DFT results

[HSE] Lu2Hf2O7 (space group C2/m): theoretical least direct gap = 5.97 eV, theoretical band gap with spin-orbit coupling = 5.75 eV
[HSE] La1 N6 Ta3 (space group P2_1/m): theoretical least direct gap = 1.48 eV, theoretical band gap with spin-orbit coupling = 1.47 eV
[HSE] chalcopyrite BeSiAs2 (space group I-42d): theoretical least direct gap = 1.66 eV, theoretical band gap with spin-orbit coupling = 1.55 eV
[HSE] Ga1 In1 Te3 (space group Cc): theoretical least direct gap = 1.50 eV, theoretical band gap with spin-orbit coupling = 1.30 eV, density = 5.40 g/cm³, energy above competing phases = 2 meV/atom
[HSE] Si6B15N14 (space group P-3): theoretical least direct gap = 0.97 eV
[HSE] La1 Sb1 (space group P6_3/mmc): theoretical least direct gap = 0.62 eV, theoretical band gap with spin-orbit coupling = 0.06 eV; vs experiment: La1 Sb1 (NaCl type, Fm-3m): band gap = 0 eV (a metal, no gap)
[HSE] Ba4 Ge5 O20 Si3 (space group P1): theoretical least direct gap = 5.57 eV, density = 4.23 g/cm³, energy above competing phases = 25 meV/atom
[r²SCANh] Cu8 La7 O16 Rh1 (space group P-1): theoretical least direct gap = 2.88 eV, density = 5.60 g/cm³, energy above competing phases = 50 meV/atom
[HSE] Ca2PbZrO6 (space group R-3): theoretical least direct gap = 3.64 eV, theoretical band gap with spin-orbit coupling = 3.54 eV
[HSE] Ga2O3 (space group C2/m): theoretical least direct gap = 2.89 eV; vs experiment: Ga2O3 (β, C2/m): smallest direct gap = 4.9 eV (ARPES)
[HSE] O8 Sn1 Ti3 (space group C2/m): theoretical least direct gap = 4.17 eV, theoretical band gap with spin-orbit coupling = 4.04 eV, density = 4.20 g/cm³, energy above competing phases = 161 meV/atom
[HSE] Ba1 Ge1 Na1 Se5 Sr4 (space group Amm2): theoretical least direct gap = 2.06 eV, theoretical band gap with spin-orbit coupling = 1.97 eV
[HSE06+D3] CsGeBr3 (space group P212121): theoretical least direct gap = 3.89 eV, theoretical band gap with spin-orbit coupling = 3.65 eV, density = 4.32 g/cm³, energy above competing phases = 20 meV/atom
[HSE] Ni1 O10 Si4 Sr1 (space group P4/ncc): theoretical least direct gap = 4.07 eV, density = 3.20 g/cm³
[HSE] As19 Cs8 Ga27 (space group R3): theoretical least direct gap = 0.90 eV
[HSE] TlV3O9 (space group C2/c): theoretical least direct gap = 3.68 eV